When Mo substituting for Cr (Mo_Cr) (4-fold site) in MgCr5Se8 (space group #119) (1 in 10) is calculated with SOGGA, the net spin moment of the cell is 31.97 μB and the largest spin moment on one atom is 3.590 μB. We ran GGA-PBEsol on Na substituting for Mg (site 2 of 4) in Mg4Cd4Se5Te3 (space group Pm) (1 in 8) (remark: doubtful) and found that its net spin moment of the cell is 0.394 μB and its largest spin moment on one atom is 0.037 μB. We ran r²SCAN on a neutral S vacancy in tavorite LiFeSO4F (space group P-1) (32-atom cell) (remark: doubtful: a reported test of magnetic order or of stability may not show what is said of it) and found that its net spin moment of the cell is 0.000 μB and its largest spin moment on one atom is 3.946 μB. We ran r²SCAN on P substituting for O (site 2 of 3) in Cd3ZnO4 (space group Pmn21) (1 in 16) and found that its net spin moment of the cell is 1 μB and its largest spin moment on one atom is 0.352 μB.